crystal & symmetry & functional & result \\
\hline
PtZr6Br15 & Im-3m & r2SCAN+rVV10 & NN Pt–Zr separation 2.62 Å; NN Zr–Br separation 2.70 Å \\
triclinic ZrC$_5$H$_5$Br$_3$ (cyclopentadienylzirconium tribromide) & P$\bar{1}$ & r2SCAN+rVV10 & pressure derivative of the band gap -51.4 meV/GPa; theoretical bandgap volume deformation potential α$_V$ 0.78 eV; theoretical logarithmic volume derivative of the minimum direct bandgap 0.56 eV; K 15.2 GPa \\